Computed values

Compound, Space group, Theory, Calculated band-gap energy [eV], experiment
cubic HfRh3, Pm-3m, WC, 0.0, "band gap = 0 eV (Cu3Au type, a metal, no gap)"